{"formula": "Cs6Au4BrCl", "sg": "I4/mmm", "xc": "rev-vdW-DF2", "Debye characteristic temperature from elastic data [K]": 120.4}
{"formula": "CsLiZnSe2", "sg": "I-4m2, no. 119", "xc": "DFT (PBEsol)", "m_e* [m_e]": 0.19}
{"formula": "BeZnSnSiAs4", "sg": "I-4, no. 82", "xc": "HSE06 hybrid DFT", "calculated E_g [eV]": 1.31}
{"formula": "Pd2AuCu", "sg": "P4/mmm, no. 123", "xc": "DFT-LDA", "remark": "doubtful: it includes the strain energy of another functional's geometry", "formation energy per atom [eV per atom]": -0.06}
{"formula": "Lu2HfO5", "sg": "C2/c, no. 15", "xc": "PBE0+SOC", "calculated minimum direct band gap [eV]": 7.023}
{"formula": "HfTiSi2S8", "sg": "I-4m2, no. 119", "case": "uniaxial strain ∥ [100]: -0.75%", "xc": "HSE06 hybrid DFT", "calculated E_g [eV]": 1.82}
{"formula": "Cu3Ge", "sg": "P63/mmc", "xc": "r2SCAN meta-GGA", "density of states within about 0.2 eV of the Fermi energy [states/eV per atom]": 0.251, "total energy with respect to the Pm-3m structure [meV atom⁻¹]": -18.58}
{"formula": "Sb2AsS2", "sg": "C2/m, no. 12", "case": "under an applied pressure of 2 GPa", "xc": "HSE06+D3(BJ)", "calculated minimum direct band gap [eV]": 0.406}
{"formula": "MgZr2Rh", "sg": "P4mm", "case": "at 1.5 GPa", "xc": "r2SCAN meta-GGA", "minimum optical phonon frequency ω_min at the Γ point (imaginary modes negative) [cm⁻¹]": 128.8}
{"formula": "MgTaPt2", "sg": "Pmm2, no. 25", "xc": "EAM (force field)", "remark": "doubtful; without LO-TO splitting", "highest-frequency Γ mode without LO–TO splitting [cm⁻¹]": 350}
{"formula": "AuInPd2", "sg": "P4mm, no. 99", "xc": "MACE-MPA-0 (machine-learned potential)", "mean atomic volume [Å^3/atom]": 17.7}
{"formula": "WMoIrRu", "sg": "Pmmm, no. 47", "xc": "rev-vdW-DF2", "density of states within about 0.2 eV of the Fermi energy [states/eV per atom]": 0.773, "mean magnitude of the group velocity on the Fermi surface [10⁵ m/s]": 6.118}
{"formula": "ordered Hf0.5Zr0.5Zn", "sg": "P4/mmm, no. 123", "xc": "DFT (PBEsol)", "remark": "doubtful", "ρ_ph(300 K) in the ab plane [μΩ·cm]": 24.20, "c-axis resistivity due to electron-phonon scattering at 300 K [μΩ·cm]": 26.16, "EPC constant λ": 0.080, "electron MFP at 300 K [nm]": 21.31}
{"formula": "LaNi2Ga", "sg": "R-3m, no. 166", "xc": "DFT (PBEsol)", "formation energy per atom [eV per atom]": -0.51}
{"formula": "Ge3Si2C", "sg": "I-4m2, no. 119", "case": "under an applied pressure of 2.5 GPa", "xc": "r2SCAN meta-GGA", "mean atomic volume [Å^3/atom]": 17.6}
{"formula": "HfGe4SiN8", "sg": "R3m, no. 160", "xc": "PET-OMat-S (machine-learned potential)", "mean atomic volume [Å^3/atom]": 10.6}